Calculated properties

According to r²SCAN+rVV10, C14H10CuN6O4 (space group Cc) has a stiffness matrix element C44 of 5.6 GPa, a stiffness matrix element C55 of 6.2 GPa, a stiffness matrix element C66 of 10.9 GPa, a stiffness matrix element C15 of 2.6 GPa, a stiffness matrix element C25 of -2.1 GPa and a stiffness matrix element C35 of 2.4 GPa.
At the DFT-r2SCAN level, monoclinic La5Co2 intermetallic (space group C2/c, #15) shows an avg. Bader vol. (La) of 29.7 Å^3 and an avg. Bader vol. (Co) of 25.8 Å^3.
At the DFT-r2SCAN level, monoclinic YSn3S6 (yttrium tin sulfide) (space group P21/m, #11) shows an electron occupation of the 4d subshell per yttrium atom of 1.7, an electron occupation of the 5s subshell per tin atom of 1.5, a normalized first moment of the occupied Sn 5s projected density of states about EF of -7.04 eV, an electron occupation of the 5p subshell per tin atom of 1.8, an electron occupation of the 3p subshell per sulfur atom of 4.6 and a normalized first moment of the occupied S 3p projected density of states about EF of -3.30 eV.
At the r²SCAN with spin–orbit coupling level, triclinic Ir1 P2 Si3 (space group P1, #1) shows a spin-orbit-induced spin splitting in the valence band of 40 meV, an energy separation of the spin-split conduction bands of 3 meV and a conduction-band spin-splitting coefficient α of 0.25 eV Å.
At the r²SCAN+rVV10 shifted to the HSE06 gap level, triclinic KHg2RuCl8 (potassium mercury ruthenium chloride) (space group P-1, #2) shows a refractive index at 589 nm in a direction 19° from the b axis of 1.94, a 589 nm refractive index for polarization 22° off the c-axis of 2.03 and a refractive index at 589 nm in a direction 22° from the a axis of 2.11.
At the DFT-r2SCAN level, hexagonal La2Ir7Al12 intermetallic (space group P-6, #174) shows an absorption cross section per particle volume (C_abs/V) for a small sphere immersed in water, 400 to 700 nm of 13 μm²/μm³ and an absorption cross section per particle volume (C_abs/V) for a small sphere immersed in water, 700 to 1350 nm of 4.1 μm²/μm³.
At the DFT-r2SCAN level, monoclinic As3 S2 Sb1 Sc6 (space group C2/m, #12) shows a stiffness matrix element C11 of 190 GPa, a stiffness matrix element C12 of 35.0 GPa, a stiffness matrix element C13 of 38.9 GPa, a stiffness matrix element C22 of 164 GPa, a stiffness matrix element C23 of 68.1 GPa and a stiffness matrix element C33 of 161 GPa.
At the DFT-r2SCAN level, orthorhombic Ca3Pd intermetallic (space group Cmcm, #63) shows an ε2^inter(3 eV) of 3.4 and an ε2^inter(5 eV) of 2.9.
According to DFT-r2SCAN, orthorhombic La2Ir5Cu5 intermetallic (space group Pmmm, #47) has a ρλ along the worst axis of 31.9 ×10⁻¹⁶ Ω m².
At the r²SCAN+rVV10 level, monoclinic KIn3I8 (potassium indium iodide) (space group C2/m, #12) shows an avg. Bader vol. (K) of 24.5 Å^3, an avg. Bader vol. (In) of 25.9 Å^3 and an avg. Bader vol. (I) of 52.7 Å^3.
At the DFT-r2SCAN level, tetragonal As1 Ba1 F1 Ru1 (space group P4/nmm, #129) shows a stiffness matrix element C11 of 144 GPa, a stiffness matrix element C12 of 60.6 GPa, a stiffness matrix element C13 of 55.1 GPa, a stiffness matrix element C33 of 97.4 GPa, a stiffness matrix element C44 of 38.5 GPa and a stiffness matrix element C66 of 57.3 GPa.
According to DFT-r2SCAN, cubic Ru2ZrIn intermetallic (space group Fm-3m, #225) has a reflectance dip wavelength of 510 nm and a reflectivity at the dip of 38 %.